Simulation summary

RuNi (R-3m) | r2SCAN | frequency of the lowest Γ-point optical mode (negative values denote imaginary frequencies): 139.6 cm⁻¹
rhombohedral ordered In₀.₅Al₀.₅As₀.₂₅Sb₀.₇₅ (R3m, #160) | r2SCAN | frequency of the lowest Γ-point optical mode (negative values denote imaginary frequencies): 33.19 cm⁻¹ | average lattice thermal conductivity at 300 K: 15.49 W m⁻¹ K⁻¹ | κ_L perpendicular to c at 300 K: 17.73 W m⁻¹ K⁻¹ | phonon thermal conductivity along the c-axis at 300 K: 11.03 W m⁻¹ K⁻¹ | isotropic average of the lattice thermal conductivity tensor at 300 K in the absence of isotopic disorder: 15.63 W m⁻¹ K⁻¹